{"compound": "bare Pt(111) substrate", "system": "ordered monolayer of the alkyne C20H38 (R-C≡CH → RCC* + ½ H2, R = octadecyl)", "method": "optB88-vdW on rev-vdW-DF2 geometries", "remark": "not checked against measurements; a small difference, which magnifies errors; at one density or more, includes a rearrangement of the surface", "grafting energy per additional molecule between grafting densities of 3.75 and 4.28 nm⁻² (negative = favourable) [eV]": -3.1, "grafting energy per additional molecule between grafting densities of 4.28 and 5.00 nm⁻² (negative = favourable) [eV]": -3.2}
{"compound": "amorphous In-Ga-O with In:Ga = 1:5", "system": "Ga atom (bonded to 5 O; 3.76 Å from the defect) at an O vacancy (charge +2; the missing O was bonded to 3 Ga; nearest metals Ga at 2.2 Å, Ga at 2.3 Å, Ga at 2.3 Å, Ga at 3.4 Å and In at 3.4 Å)", "method": "LAK on r2SCAN geometries", "remark": "such values missed their lab check; a learned potential made the glass; the sign means little, as η is near 1", "⁷¹Ga QCC (C_Q) [MHz]": -15.5}
{"compound": "silicon-rich hydrogenated amorphous silicon nitride (SiN:H) with 13% H (modelled as Si52N56H16)", "system": "one He atom, at one cell's bottleneck, in a ring of 4 Si and 4 N atoms, centred 1.87 Å from the nearest atom of the undisturbed glass, closest contact He to N 2.01 Å", "method": "rev-vdW-DF2 on r2SCAN+rVV10 geometries", "remark": "not checked against measurements; the glass is a bond-switching model", "energy barrier for permeation from the gas phase to the highest saddle point on the most favourable path through the glass [eV]": 2.13, "diffusion barrier (highest point on the lowest-barrier path through the glass, relative to the lowest-energy site) [eV]": 2.19}
{"compound": "S on Si's site with added H near the interface of pseudomorphic Si0.75Ge0.25 on Si(001)", "system": "3.4 Å into the Si from interface 1", "method": "HISS", "remark": "one site in one model; the same calculation in HSE06 missed its lab check", "thermodynamic charge transition level ε(+1/0) referenced to the Si0.75Ge0.25 valence band maximum [eV]": 1.04}
{"compound": "ZrO2:Sn (6.25 cat%) in the monoclinic P21/c phase", "system": "clamped to the polar phase's (001) plane at 0% biaxial strain, in its own lowest orientation, one quasi-random Zr30Sn2O64 cell", "method": "DFT (PBEsol)", "remark": "not checked against measurements", "orientationally averaged static dielectric constant, clamped cell": 20.5, "static relative permittivity perpendicular to the film plane, strain held fixed, long axis along the normal and twofold axis lying in the plane": 16.9, "ε∞ (mean)": 5.32, "lowest principal static κ at fixed strain": 16.7, "ε2^S (static, ε1^S ≤ ε2^S ≤ ε3^S, principal values)": 21.9, "maximum principal value of the clamped static dielectric tensor (constant strain)": 22.8}
{"compound": "Ni substituting for Co at the Σ5 (310)[001] symmetric tilt grain boundary in fluorite CoSi2", "system": "most stable site, one solute atom per 0.89 nm²", "method": "r2SCAN meta-GGA", "r_min(Ni–Si) measured from the solute [Å]": 2.33, "r_min(Ni–Co) measured from the solute [Å]": 2.51, "net atomic charge of the Ni solute (Bader) [e]": -0.19, "Voronoi volume VV of solute Ni [Å³]": 12.8}
{"compound": "alpha-quartz SiO2", "system": "sodium–gallium complex (Na_i–Ga_Si), in its lowest form at each charge", "method": "DD-r2SCAN", "remark": "not checked against measurements", "charge-state +1 relaxation volume, Fermi level pinned to the valence band edge [Å³]": 20.8, "charge-state +1 relaxation volume, Fermi level pinned to the conduction band edge [Å³]": 41.5}
{"compound": "step CH3OH* → CH2OH* + H* on COD-precovered Ru(0001) (1.3 COD/nm²)", "system": "1.59 nm² cell, cod: 1,5-cyclooctadiene", "method": "optB88-vdW//rev-vdW-DF2", "remark": "not checked against measurements", "ΔE_rxn (species adsorbed separately) [eV]": -0.05}